HfCuIn (P-62m, No. 189), biaxial ε∥ = +0.5%, (0001) plane; r²SCAN-L; mean atomic volume: 18.3 Å^3/atom